| Crystal | Space group | Functional | Result |
|---|---|---|---|
| Cs2 I6 Tl1 Y1 | #225 | HSEsol | computed minimum vertical gap between the valence and conduction bands 3.73 eV; bandgap calculated with spin–orbit coupling (SOC) 3.40 eV; density 4.42 g/cc; formation energy ΔEcp relative to the most competing phases 37 meV atom⁻¹ |
| Bi1 Hf2 Na1 O6 | #44 | HSE06 | heat of formation -2.68 eV atom⁻¹ |
| rubidium hexafluoroantimonate | #225 | r²SCAN | ion-clamped dielectric constant (r²SCAN) 1.60 |
| Cl1 Cu1 I2 | #8 | r2SCAN+rVV10 | volume 30.5 Å³ per atom |